First-principles data

La8Te3S9 in C2, #5 / HSE / energy of mixing from La2Te3 and La2S3 in the Fddd structure 9.647 meV/atom
La2TeS2 in Fddd / GGA-PBEsol / energy of mixing from La2Te3 and La2S3 in the Fddd structure -15.66 meV/atom